Simulation summary

r²SCAN run on ZrTiSi4 (Amm2), (010) surface, 5.4 Å film finished: mean density of states in a window of roughly ±0.2 eV centred on EF = 0.745 states/eV per atom
LDA run on NbSn2S4Se2 (Cm), sheet, 2 layers finished: mean density of states in a window of roughly ±0.2 eV centred on EF = 0.217 states/eV per atom
r²SCAN run on Al6LaY(11-20) (P-6m2), film 16.1 angstroms in thickness finished: mean density of states in a window of roughly ±0.2 eV centred on EF = 0.395 states/eV per atom
GGA-PBEsol run on Nb2Se3(010) (P21/m), film 3.4 angstroms in thickness finished: mean density of states in a window of roughly ±0.2 eV centred on EF = 1.073 states/eV per atom
LDA run on AlCu (P4/mmm), (110) surface, 6.0 Å film finished: mean density of states in a window of roughly ±0.2 eV centred on EF = 0.355 states/eV per atom
GGA-PBE run on HfNi2Si2(100) (I4/mmm), film 3.7 angstroms in thickness finished: mean density of states in a window of roughly ±0.2 eV centred on EF = 0.579 states/eV per atom
LDA run on HfN2V(11-20) (P-6m2), film 5.3 angstroms in thickness finished: mean density of states in a window of roughly ±0.2 eV centred on EF = 0.512 states/eV per atom
LDA run on CdMg10Pb(10-10) (P-62m), film 9.5 angstroms in thickness (remark: doubtful) finished: mean density of states in a window of roughly ±0.2 eV centred on EF = 0.328 states/eV per atom